{"compound": "Nb4HgAlC2", "space_group": "Amm2", "method": "r2SCAN", "computed band gap [eV]": 0.0}
{"compound": "Mg4In2N", "space_group": "I41/amd", "method": "r2SCAN", "formation energy [eV/atom]": -0.4}